Computed values

Q: What does mBEEF give for hexagonal barium hafnium nitride BaHf3N4 (space group P63/mmc, No. 194)?
A: The density of states N(E) averaged over approximately E_F ± 0.4 eV is 0.263 states/eV per atom.

Q: What does DFT-r2SCAN give for rhombohedral intermetallic BaPdNiGa (space group R3m, No. 160)?
A: The a is 4.315 angstrom, the c-axis length is 16.64 angstrom, the crystal density is 6.909 g/cc, the mean distance to the closest neighbouring atom is 2.664 angstrom and the closest atom–atom distance is 2.505 angstrom.

Task: estimate the DFT-PBEsol result for a Ta-on-Ge substitution (TaGe) in CuAl2-type FeGe2 (substitution level 1/16).
Answer: density of states N(E) averaged over approximately E_F ± 0.4 eV 0.592 states/eV per atom, spin polarisation in the vicinity of the Fermi level -27.75 %, M_tot per cell 7.244 Bohr magnetons and maximum site-projected spin moment 1.293 Bohr magnetons

Task: estimate the DFT-HSE06 result for a (110) slab of orthorhombic gallium indium arsenide GaInAs2 (space group Pmc21, No. 26) (10.7 Å thick layer).
Answer: mean distance to the closest neighbouring atom 2.479 angstrom, height difference between the highest and lowest nuclei in the film 8.920 angstrom and closest atom–atom distance 2.369 angstrom

Q: What does r²SCAN+SOC give for a (100) slab of orthorhombic GaB2P3 (space group Imm2, No. 44) (8.4 Å thick layer)?
A: The valence band maximum below the vacuum level is 5.7 eV.

Task: estimate the DFT-HSE06 result for a (110) slab of tetragonal tin platinum oxide SnPtO4 (space group I41md, No. 109) (11.6 Å thick layer).
Answer: mean distance to the closest neighbouring atom 1.982 angstrom, height difference between the highest and lowest nuclei in the film 11.29 angstrom and closest atom–atom distance 1.945 angstrom

Task: estimate the DFT-PBEsol result for a Si-on-Ga substitution (SiGa) in hexagonal intermetallic CaAg3Ga2 (space group P6/mmm, No. 191) (substitution level 1/12).
Answer: substitution energy E_sub 0.4 eV

Task: estimate the HISS result for a (100) slab of tetragonal rubidium indium iodide RbIn4I5 (space group I4/m, No. 87) (10.9 Å thick layer).
Answer: electron affinity (EA) 2.5 eV

Task: estimate the r²SCAN+SOC result for a (100) slab of tetragonal tantalum tungsten nitride TaWN (space group P4/nmm, No. 129) (6.1 Å thick layer).
Answer: surface formation energy 3.6 J m-2

Task: estimate the HSE12s result for a (100) slab of tetragonal intermetallic Ba6CaMg (space group I4/mmm, No. 139) (9.5 Å thick layer).
Answer: density of states N(E) averaged over approximately E_F ± 0.2 eV 1.425 states/eV per atom

Task: estimate the DFT-PBEsol result for an O-on-N substitution (ON) in cubic Ti4C3N (space group Pm-3m, No. 221) (substitution level 1/4) (remark: doubtful).
Answer: substitution energy E_sub -1.9 eV

Task: estimate the DFT-r2SCAN result for a neutral P-site vacancy (VP) (3-fold site) in tetragonal lanthanum nickel phosphide La2Ni3P4 (space group P-4m2, No. 115) (36-atom host supercell, chemical potentials taken from the elemental phases).
Answer: formation enthalpy 2.1 eV

Q: What does EV93 give for a Ru-on-vanadium substitution (Ru_V) in cubic V2ZrO7 (space group Pa-3, No. 205) (substitution level 1/8)?
A: The M_tot per cell is 1.001 Bohr magnetons and the maximum site-projected spin moment is 0.556 Bohr magnetons.

Q: What does HISS give for a (010) slab of monoclinic SnAuSbTe3 (space group P21/m, No. 11) (8.6 Å thick layer) (remark: doubtful: it includes the strain energy of another functional's geometry)?
A: The surface formation energy is 0.1 J m-2.

Task: estimate the optPBE-vdW result for the (100) surface of CrB-type YGe (space group Cmcm) (8.5 Å film).
Answer: WF 3.9 eV

Q: What does mBJ give for Bi substituting for Te (next to 3 Cd and 1 Mg) in Mg2Cd2STe3 (space group P1) (1 in 12)?
A: The M_tot per cell is 1 Bohr magnetons and the maximum site-projected spin moment is 0.317 Bohr magnetons.

Task: estimate the r²SCAN+SOC result for orthorhombic intermetallic Pd5Au2Cu (space group Pbam, No. 55).
Answer: density of states N(E) averaged over approximately E_F ± 0.4 eV 0.992 states/eV per atom

Task: estimate the DFT-HSE06 result for a (110) slab of tetragonal intermetallic TaNbCrRu (space group P4mm, No. 99) (6.6 Å thick layer).
Answer: density of states N(E) averaged over approximately E_F ± 0.2 eV 0.381 states/eV per atom, spin polarisation in the vicinity of the Fermi level -12.71 % and maximum site-projected spin moment 3.304 Bohr magnetons

Task: estimate the DFT-HSE06 result for monoclinic Ag2YLaCa2Te6 (space group C2/m, No. 12) (remark: doubtful: it includes the strain energy of another functional's geometry).
Answer: formation energy referenced to the Cmcm phases of CaLaAgTe3 and CaYAgTe3 -3.886 meV per atom

Task: estimate the DFT-r2SCAN result for kurgantaite (CaSrH2B5O10Cl).
Answer: calculated widest band gap in the vicinity of the Fermi level 6.075 eV and calculated gap between the highest occupied and lowest unoccupied levels 6.075 eV

Task: estimate the DFT-r2SCAN result for a neutral Al-site vacancy (VAl) (site 1 of 3) in orthorhombic Al3Ga2As4Sb (space group Imm2, No. 44) (30-atom supercell).
Answer: calculated widest band gap in the vicinity of the Fermi level 0.966 eV and calculated gap between the highest occupied and lowest unoccupied levels 0.000 eV

Task: estimate the SG4 result for neutral antisite Hf on the Pt sublattice (HfPt) in cubic intermetallic MgHfPtZn (space group F-43m, No. 216) (32-atom host supercell, chemical potentials taken from the elemental phases) (remark: doubtful: it includes the strain energy of another functional's geometry).
Answer: formation enthalpy 4.2 eV

Q: What does HISS+SOC give for the (11-20) surface of Na2SrO2 (space group P-3m1) (5.6 Å film)?
A: The calculated direct band gap is 3.258 eV.

Q: What does SevenNet-0 (machine-learned potential) give for a neutral O-site vacancy (VO) (site 2 of 3) in monoclinic lanthanum indium oxide La3InO3 (space group C2/m, No. 12) (28-atom host supercell, chemical potentials taken from the elemental phases)?
A: The formation enthalpy is 6.0 eV.